Computed values

The (101) surface of Ca3As4 (space group Fdd2) (ending in As over As and 2 Ca) was studied in r2SCAN+rVV10, where its WF equals 3.87 eV.
The (101) surface of CoPt2 (space group I4/mmm) (ending in Co over Pt) was studied in r2SCAN, where its WF equals 4.69 eV.
SnPdU (0001) (space group P63/mmc, #194) (terminated by PdSn over U) was studied in r2SCAN, where its WF equals 4.60 eV.
ZnNiCaSi2 (001) (space group I-4m2, #119) (terminated by half a layer of Ca over Si) was studied in r2SCAN, where its WF equals 2.88 eV.
Within r2SCAN, Ga2Ni2ScLa (0001) (space group P-3m1, #164) (terminated by half a layer of La over NiGa) is found to have a WF of 2.01 eV.
La5P4Se (011) (space group Immm, #71) (terminated by Se over La) was studied in r2SCAN+rVV10, where its WF equals 4.07 eV.
Within r2SCAN, ThCr2Si2-type Rh2BaAs2 (103) (space group I4/mmm, #139) (terminated by Rh over As) is found to have a WF of 3.67 eV.
CdNi4Nd (311) (space group F-43m, #216) (terminated by Ni over Nd) was studied in r2SCAN, where its WF equals 3.51 eV.
V6O13 (20-1) (space group C2/m, #12) (terminated by O over O and V) was studied in r2SCAN, where its WF equals 5.75 eV.
Zn3Ho (101) (space group Pnma, #62) (terminated by HoZn over Zn) was studied in r2SCAN, where its WF equals 3.64 eV.
Within r2SCAN, the (110) surface plane of eta carbide (Fe2C) (terminated by Fe over Fe and 2 C) is found to have a WF of 4.15 eV.
Within r2SCAN, the (10-10) surface of CaMgPt2Si2 (space group P-3m1) (ending in CaMg over PtSi) is found to have a WF of 2.89 eV.